Computed values

compound, symmetry, method, remark, energy of mixing from KSbO2 and NaSbO2 in the C2/c structure [meV/atom]
KNaSb2O4, C2, r²SCAN, doubtful: the cell and its end members may not have kept one structure, 13.76